DFT results

Q: What does PBEsol+D3 give for γ-InSe (space group R3m) (at 4.5 GPa)?
A: The calculated minimum direct energy gap is 0.611 eV.
Experimentally, InSe (rhombohedral, R3m) at ambient pressure has a smallest direct gap of 1.35 eV.

Task: estimate the PBE0@PBE result for rutile GeO2 (space group P4_2/mnm) (-3.6% uniaxial strain along [001], other dimensions held).
Answer: calculated minimum direct energy gap 4.898 eV
Experiment gives unstrained GeO2 (rutile, P42/mnm) a band gap of 4.68 eV.

Task: estimate the HSE06 result for GaAlN2 (space group P3m1).
Answer: calculated minimum direct energy gap 4.111 eV

Task: estimate the HSE06@PBE result for Y3AlN4 (space group Cmmm).
Answer: calculated minimum direct energy gap 1.555 eV